DFT results

Li3Cu3Ta2S8 (I222) was studied in r²SCAN, where its energy separation between the two highest valence bands equals 0.09 eV.

Within r²SCAN, CeIr5 (P6/mmm) is found to have a N(EF) of 1.10 per eV per atom.